DFT results

Bi4 S7 Sr1 (space group Cm) was studied in r²SCAN+rVV10, where its Bi 6s PDOS per atom integrated over occupied states equals 2.0, its centre of gravity of the occupied Bi 6s states with respect to the top of the valence band equals -10.04 eV, its Bi 6p PDOS per atom integrated over occupied states equals 2.2, its S 3p PDOS per atom integrated over occupied states equals 4.8 and its centre of gravity of the occupied S 3p states with respect to the top of the valence band equals -2.18 eV.